First-principles data

1. monoclinic HfO2 [P21/c], Rh on Hf's site, charge +2, spin 3/2, about C1 symmetry, nucleus: O with 1 Rh at 1.85 Å and 2 Hf at 2.25 to 2.45 Å, 1.85 Å from the atom with the most spin: PBEsol on HSE06 geometries (remark: a lower, rearranged state exists) ¹⁷O isotropic hyperfine coupling constant -7.54 MHz, electron–nuclear dipolar coupling constant T for ¹⁷O (A∥ = A_iso + 2T) 12.1 MHz, CQ(¹⁷O) -3.62 MHz, spin density integrated over the atom's Voronoi cell 0.471 electrons
2. θ-Al2O3 [C2/m], Ga_Al-V_O complex, charge +1, spin 1/2, on the Al site with 4 O at a mean 1.77 Å and the O site with 3 Al at a mean 1.83 Å, about Cs symmetry, nucleus: O with 3 Al at 1.77 to 1.89 Å, 3.39 Å from the atom with the most spin, mean of 2 alike: DD-PBE0 on HSE06 geometries (remark: this charge is never the stable one) ¹⁷O isotropic hyperfine coupling constant -6.77 MHz, electron–nuclear dipolar coupling constant T for ¹⁷O (A∥ = A_iso + 2T) -1.89 MHz, CQ(¹⁷O) 3.61 MHz, spin density integrated over the atom's Voronoi cell 0.014 electrons